Calculations on the etch step (*O)3SiBr + H2O(g) → (*O)2SiBr(OH) + *OH (H2O breaking the Si-O back bond) on α-cristobalite SiO2(101) surface with 4.9 single silanols/nm² (1.63 nm² cell) with r2SCAN+rVV10 yield a ZPE correction to the activation energy from the adsorbed state of -0.08 eV, a zero-point vibrational energy (ZPVE) contribution to the transition state energy relative to isolated reactants of 0.01 eV, a ZPE correction to E_ads (before reaction) of 0.09 eV and a zero-point energy correction to the reaction energy relative to the separated reactants of 0.09 eV.
With r2SCAN+rVV10, we obtain for the reaction Mg(C5H5)2(g) → MgC5H5* + C5H5* (dissociative adsorption; MgC5H5 goes to the P atom and C5H5 to the Ga atom) at two bonded surface atoms (bare Ga and bare P) on GaP(110) clean surface (1.25 nm² cell) (remark: the saddle covers only part of the step) a zero-point energy correction to the activation energy from the adsorbed state of -0.03 eV and a zero-point vibrational energy (ZPVE) correction to the TS energy, relative to the separated reactants of -0.03 eV.
With r2SCAN+rVV10, we obtain for the reaction PH3(g) → PH2* + H* (dissociative adsorption) at the two atoms of one dimer (bare Ge and bare Ge) on clean Ge0.875Sn0.125(001)-2×1, strained to the lattice of Ge (−1.9%) (2.56 nm² cell) (remark: one random arrangement of the alloy) a zero-point energy correction to the activation energy from the adsorbed state of -0.11 eV, a zero-point vibrational energy (ZPVE) correction to the TS energy, relative to the separated reactants of -0.02 eV, a ΔZPE_ads before reaction of 0.09 eV and a ZPE correction to the reaction energy, separated reactants → product of 0.04 eV.
Calculations on the etch step (*GeH)(*Si)2SiH + HF(g) → (*GeH)(*Si)SiHF + *SiH (HF breaking the Si-Si back bond) on H/Si0.5Ge0.5(100)-(2×1) at a coverage of one H on each dimer atom (at the Si that starts bonded to H at 1.49, Si at 2.35, Si at 2.36 and Ge at 2.46 Å, whose 2.36 Å bond breaks, 1.22 nm² cell) with r2SCAN+rVV10 (remark: one random arrangement of the alloy) yield a ZPE correction to the activation energy from the adsorbed state of -0.13 eV, a zero-point vibrational energy (ZPVE) contribution to the transition state energy relative to isolated reactants of -0.09 eV, a ZPE correction to E_ads (before reaction) of 0.04 eV and a zero-point energy correction to the reaction energy relative to the separated reactants of 0.03 eV.